We ran r2SCAN shifted to the HSE06 gap on Pm2O2(CO3) (#63) and found that its refractive index at 589 nm (along a) is 1.82, its refractive index at 589 nm (along b) is 1.92 and its refractive index at 589 nm (along c) is 1.90.
When YRh4Ag (#216) is calculated with DFT-r2SCAN, the formation energy is -0.3 eV per atom.
When Ca2AgHgF8 (#2) is calculated with r2SCAN shifted to the HSE06 gap, the refractive index at long wavelengths is 1.62, the electronic permittivity is 2.63, the refractive index at 589 nm is 1.65, the birefringence at long wavelengths is 0.140, the birefringence at 589 nm is 0.169 and the Abbe number is 23.
When La2Ni2Zn15 (#166) is calculated with DFT-r2SCAN, the quadrupole coupling size (Ni) is 6.18 MHz and the highest NQR line (Ni) is 3.09 MHz.
When alpha′H-calcium orthosilicate is calculated with DFT-r2SCAN, the electron density of states mass is 0.46 m_e, the effective density of conduction states at 300 K is 7.8e+18 per cm³, the distance to the next conduction band is 0.67 eV, the hole mass is 3.2 m_e, the hole density of states mass is 4.4 m_e and the effective density of valence states at 300 K is 2.3e+20 per cm³.
We ran DFT-r2SCAN on YCd2 (#191) and found that its width of hyperbolic range is 0.00 eV and its mean interband ε2 from 800 to 2500 nm is 20.
When La2NTeF (#119) is calculated with DFT-r2SCAN, the electrons per atom (filled shells, Te 5s) is 1.7, the band centre from the valence band top (filled shells, Te 5s) is -9.98 eV, the electrons per atom (filled shells, Te 5p) is 4.7, the band centre from the valence band top (filled shells, Te 5p) is -1.57 eV, the electrons per atom (filled shells, F 2p) is 5.3 and the band centre from the valence band top (filled shells, F 2p) is -6.96 eV.
When Ta2Pt3Zn (#123) is calculated with DFT-r2SCAN, the reflectance (450 nm) is 54 %, the reflectance (550 nm) is 62 %, the reflectance (633 nm) is 61 % and the reflectance (650 nm) is 61 %.
We ran DFT-r2SCAN on ZrMnFe (#74) and found that its formation energy is -0.1 eV per atom.
When SrTeSe2 (#1) is calculated with r2SCAN+rVV10, the electron effective mass is 0.32 electron masses.
We ran DFT-r2SCAN on Ba2Zn3Ga5 (#115) and found that its bulk modulus is 52 GPa.
We ran DFT-r2SCAN on V6GeP (#200) and found that its interband ε2 (0.5 eV) is 75, its interband ε2 (0.75 eV) is 48, its interband ε2 (1 eV) is 45, its interband ε2 (1.25 eV) is 50, its interband ε2 (1.5 eV) is 35 and its interband ε2 (2 eV) is 35.
We ran DFT-r2SCAN on Ti6PtSb2 (P-62m) and found that its plasma frequency is 2.95 eV, its rms Fermi velocity is 2.78 ×10⁵ m/s, its resistivity times mean free path is 16.3 ×10⁻¹⁶ Ω m², its lowest plasma frequency is 1.51 eV, its highest plasma frequency is 4.64 eV and its resistivity times mean free path along best axis is 6.70 ×10⁻¹⁶ Ω m².
When Fr2GeSe4 (#12) is calculated with r2SCAN+rVV10, the mean Bader charge (Fr) is 0.81 e, the mean Bader charge (Ge) is 1.02 e and the mean Bader charge (Se) is -0.66 e.
We ran DFT-r2SCAN on Na3Ag4F8 (#12) and found that its magnetic moment is 0.0 μB per atom.
When Ti2WAu (#123) is calculated with DFT-r2SCAN, the interband ε2 (0.5 eV) is 53, the interband ε2 (0.75 eV) is 31, the interband ε2 (1 eV) is 28, the interband ε2 (1.25 eV) is 25, the interband ε2 (1.5 eV) is 23 and the interband ε2 (2 eV) is 28.